Simulation summary

Q: What does DFT (LDA) give for a (100)-oriented surface of ZrCuSiP (space group No. 129) (5.3 Å thick)?
A: The work function is 4.70 eV.

Task: estimate the BEEF-vdW result for a (100)-oriented surface of UCu₂Ge₂ (space group No. 139) (4.0 Å thick).
Answer: density of states within about 0.2 eV of the Fermi level 1.179 states/eV per atom, spin polarisation near the Fermi level 68.13 % and largest spin moment on one atom 2.559 μB

Task: estimate the DFT-HSE06 result for Y substituting for Zr in Zr2MoFe3 (space group R-3m) (1 in 12).
Answer: density of states within about 0.4 eV of the Fermi level 0.524 states/eV per atom, spin polarisation near the Fermi level 0.94 %, net spin moment of the cell 0.197 μB and largest spin moment on one atom 2.979 μB

Task: estimate the SevenNet-0 (machine-learned potential) result for SiC₃O₈ (space group No. 5).
Answer: formation energy -1.35 eV/atom

Q: What does r²SCAN+D3(BJ) give for P substituting for S (site 1 of 2) in In3Ga3S2Te4 (space group Cm) (1 in 6)?
A: The lattice constant a is 18.62 Å, the lattice constant b is 4.020 Å, the lattice constant c is 10.11 Å, the mean distance from the doped site to its 3 nearest neighbours is 2.461 Å and the change in volume per atom is -1.830 %.

Q: What does DFT-PBEsol give for a (110)-oriented surface of CrFeCoGa (space group No. 216) (6.0 Å thick) (remark: doubtful)?
A: The density of states within about 0.2 eV of the Fermi level is 1.158 states/eV per atom, the spin polarisation near the Fermi level is 19.06 % and the largest spin moment on one atom is 1.423 μB.

Q: What does DFT-PBEsol give for neutral Ti_Zn in Ti₂ZnAl (space group No. 123) (pure-element reservoirs, 32-atom supercell)?
A: The formation energy is 0.87 eV.

Task: estimate the MS-PBEl result for a (110)-oriented surface of Ba₂SrGa (space group No. 123) (14.5 Å thick).
Answer: density of states within about 0.2 eV of the Fermi level 0.856 states/eV per atom

Q: What does DFT-r2SCAN give for neutral V_As (7-fold site) in Ba₂Cd₂As₃ (space group No. 12) (42-site supercell) (remark: doubtful: the moment doesn't fit the electron count, so bands are partly filled on this k-mesh)?
A: The theoretical widest gap near the Fermi level is 0.389 eV and the theoretical gap between filled and empty levels is 0.000 eV.

Q: What does DFT-r2SCAN give for LaCo₂GeN (space group No. 63)?
A: The bulk modulus is 138 GPa.

Q: What does DFT-HSE06 give for a (010)-oriented surface of YSeO₃F (space group No. 11) (3.5 Å thick)?
A: The theoretical band gap is 4.96 eV.

Task: estimate the HSE12s result for a (100)-oriented surface of Cu₅Zn₂Al (space group No. 139) (3.7 Å thick) (remark: doubtful).
Answer: work function 4.15 eV

Q: What does DFT-r2SCAN give for Cu substituting for Au (site 4 of 5) in MgAu14Al (space group P4/mmm) (1 in 28)?
A: The lattice constant a is 5.825 Å, the lattice constant c is 8.055 Å, the mean distance from the doped site to its 12 nearest neighbours is 2.807 Å and the change in volume per atom is -0.993 %.

Q: What does DFT-r2SCAN give for As_Sb (4-fold site) in Ba₂Cu₄GeSb₃ (space group No. 21) (substituted fraction x = 1/9)?
A: The density of states within about 0.4 eV of the Fermi level is 0.345 states/eV per atom.

Task: estimate the HISS result for the (11-20) surface of IrCo3Ni2 (space group P3m1) (3.8 Å film) (remark: doubtful: the run may have ended in a false, metastable or unconverged electronic or spin state).
Answer: largest spin moment on one atom 2.311 μB

Q: What does HSE12s give for a (110)-oriented surface of RbAlO₂ (space group No. 122) (4.0 Å thick)?
A: The ionization potential is 5.62 eV.